First-principles data

Pnma SrH2(001) on R-3m LaCuO2(01-12) by r2SCAN+rVV10 with HSE06 band edges → valence offset (film less substrate) -0.0745 eV, conduction offset (film less substrate) 0.319 eV
Fd-3m Si(100) on Pnnm FeP2(101) by r2SCAN+rVV10 with HSE06 band edges → valence offset (film less substrate) 0.0181 eV, conduction offset (film less substrate) -0.480 eV
NdOCl(001) [P4/nmm]/CdTe(100) [F-43m] interface by r2SCAN+rVV10 with HSE06 band edges (remark: 4f levels left out) → valence offset (film less substrate) -2.99 eV, conduction offset (film less substrate) 1.65 eV
BaF2(111) [Fm-3m]/C(111) [Fd-3m] interface by r2SCAN+rVV10 with HSE06 band edges → valence offset (film less substrate) -4.55 eV
BN(0001) [P6_3/mmc]/SrMg2N2(10-11) [P-3m1] interface by r2SCAN+rVV10 with HSE06 band edges → valence offset (film less substrate) -3.57 eV, conduction offset (film less substrate) -1.00 eV
HfO2(001) [Pbca]/BaS(100) [Fm-3m] interface by r2SCAN+rVV10 with HSE06 band edges → valence offset (film less substrate) -1.80 eV, conduction offset (film less substrate) 1.14 eV
BaMgF4(010) [Cmc2_1]/Ba3Nb2O8(01-12) [R-3m] interface by r2SCAN+rVV10 with HSE06 band edges → valence offset (film less substrate) -2.86 eV, conduction offset (film less substrate) 0.413 eV
AlN(10-10) [P6_3mc]/Te(10-10) [P3_121] interface by r2SCAN+rVV10 with HSE06 band edges → valence offset (film less substrate) -1.98 eV, conduction offset (film less substrate) 3.25 eV
SrTiO3(110) [Pm-3m]/MgGeP2(110) [I-42d] interface by r2SCAN+rVV10 with HSE06 band edges → valence offset (film less substrate) -2.96 eV, conduction offset (film less substrate) -1.71 eV
CdCl2(0001) [R-3m]/InGaO3(0001) [P6_3/mmc] interface by r2SCAN+rVV10 with HSE06 band edges → valence offset (film less substrate) -0.916 eV, conduction offset (film less substrate) 0.649 eV
Fm-3m RbCl(110) on R-3m SrCN2(01-12) by r2SCAN+rVV10 with HSE06 band edges → valence offset (film less substrate) -2.42 eV, conduction offset (film less substrate) -0.535 eV
MgO(100) [Fm-3m]/KAuO2(010) [Pmmm] interface by r2SCAN+rVV10 with HSE06 band edges → valence offset (film less substrate) -1.53 eV, conduction offset (film less substrate) 2.27 eV
P42/nmc ZrO2(100) on I-42d CuGaS2(110) by r2SCAN+rVV10 with HSE06 band edges → valence offset (film less substrate) -2.85 eV, conduction offset (film less substrate) 0.664 eV
ZrSiO4(100) [I4_1/amd]/BaZnO2(10-10) [P3_121] interface by r2SCAN+rVV10 with HSE06 band edges → valence offset (film less substrate) -1.38 eV, conduction offset (film less substrate) 1.13 eV
AlPO4(0001) [P3_121]/Ba3As2O8(0001) [R-3m] interface by r2SCAN+rVV10 with HSE06 band edges → valence offset (film less substrate) -0.253 eV, conduction offset (film less substrate) 1.32 eV
P4/nmm BiOI(001) on P4/nmm LaSF(001) by r2SCAN+rVV10 with HSE06 band edges → valence offset (film less substrate) -0.557 eV, conduction offset (film less substrate) -0.899 eV
Fm-3m RbI(110) on F-43m InSb(110) by r2SCAN+rVV10 with HSE06 band edges → valence offset (film less substrate) -2.05 eV, conduction offset (film less substrate) 2.34 eV
Fm-3m NaBr(100) on I4/mmm Ba2ZrO4(001) by r2SCAN+rVV10 with HSE06 band edges → valence offset (film less substrate) -0.122 eV, conduction offset (film less substrate) 0.606 eV
GaSb(110) [F-43m]/K3Bi(10-10) [P6_3/mmc] interface by r2SCAN+rVV10 with HSE06 band edges → valence offset (film less substrate) -0.123 eV, conduction offset (film less substrate) 0.321 eV
Pnma SrH2(100) on F-43m ZnSe(110) by r2SCAN+rVV10 with HSE06 band edges → valence offset (film less substrate) -0.753 eV, conduction offset (film less substrate) 1.12 eV
BaZrO3(100) [Pm-3m]/BaSnO3(100) [Pm-3m] interface by r2SCAN+rVV10 with HSE06 band edges → valence offset (film less substrate) 0.174 eV, conduction offset (film less substrate) 2.27 eV
Fm-3m CaS(100) on I4/m Ba2CaWO6(001) by r2SCAN+rVV10 with HSE06 band edges → valence offset (film less substrate) 1.67 eV, conduction offset (film less substrate) 0.819 eV
KMgF3(110) [Pm-3m]/LaAlO3(110) [Pm-3m] interface, lattice match 3 by r2SCAN+rVV10 with HSE06 band edges → valence offset (film less substrate) -3.54 eV, conduction offset (film less substrate) 1.39 eV
SrY2O4(100) [Pnma]/TiO2(110) [P4_2/mnm] interface by r2SCAN+rVV10 with HSE06 band edges → valence offset (film less substrate) 0.634 eV, conduction offset (film less substrate) 2.56 eV